Formula  Space group  Case  Method  Remark  Distance between Mn and its nearest neighbor Ga in the -1 charge state [angstrom]
zinc-blende GaSb  F-43m  interstitial Mn  DFT-HSE06  the guest may have taken a host atom's site; this charge state isn't settled  2.59